DFT results

- CoGaGe [F$\bar{4}$3m], (110) surface plane, d$_{slab}$ = 11.8 Å: HSE06 density of states within about 0.2 eV of the Fermi level 0.404 states/eV per atom
- MnBiNbO$_{5}$ [P1], Sn substitutional on Bi, sublattice concentration 1/4: PBEsol+DMFT largest lasting moment of a d shell in the paramagnet 4.830 μB, largest instantaneous moment of a d shell 4.847 μB
- RuBiAs [P2$_{1}$/c]: PBEsol volume 20.8 Å³/atom
- Mg4SiGeSe8 [F-43m]: PET-MAD-S 1.6 (machine-learned potential) energy of formation -0.92 eV/atom
- Nb$_{4}$Rh [R$\bar{3}$m], (11$\bar{2}$0) surface plane, d$_{slab}$ = 9.1 Å: HISS density of states within about 0.2 eV of the Fermi level 0.752 states/eV per atom
- PtPdSi$_{4}$ [R$\bar{3}$m]: PBEsol volume 15.9 Å³/atom
- Cs$_{2}$LiSb [Cmcm]: PBEsol median energy of the optical transitions 2.718 eV
- Zr2Au2In [P42/mnm]: MACE-MPA-0 (machine-learned potential) elastic constant C44 43.36 GPa, Poisson's ratio (Hill average) 0.349, longitudinal speed of sound in a polycrystal 3.958 km/s, transverse speed of sound in a polycrystal 1.906 km/s, elastic Debye temperature 231.7 K
- Ba3Sr2Ca [Pm]: PBEsol longitudinal speed of sound in a polycrystal 2.356 km/s, transverse speed of sound in a polycrystal 1.327 km/s, elastic Debye temperature 117.2 K
- Ba$_{2}$TiRuO$_{6}$ [I4/mmm]: PBEsol density of states within about 0.4 eV of the Fermi level 0.307 states/eV per atom, spin polarisation near the Fermi level -39.43 %, largest spin moment on one atom 1.140 μB
- Pd3NiSn6 [P21/c], neutral Sn vacancy (next to 1 Ni, 4 Pd and 4 Sn), 40-atom cell, from the pure elements: SevenNet-l3i5 (machine-learned potential) defect formation energy 1.17 eV
- Ba$_{2}$Ca$_{3}$Ag$_{2}$ [C2/m], (001) surface plane, d$_{slab}$ = 8.8 Å: r2SCAN surface energy 0.49 J/m2
- LaRuCoB$_{2}$ [I$\bar{4}$m2], (100) surface plane, d$_{slab}$ = 5.6 Å: MACE-MPA-0 (machine-learned potential) surface energy 1.85 J/m2
- V$_{3}$C [Pnma]: PBEsol energy of formation -0.39 eV/atom
- Ta5RhPt4 [P4/mmm]: PET-MAD-S 1.6 (machine-learned potential) volume 16.0 Å³/atom
- FePt$_{4}$ [I4/m], (110) surface plane, d$_{slab}$ = 13.0 Å: HSE06 work function 5.12 eV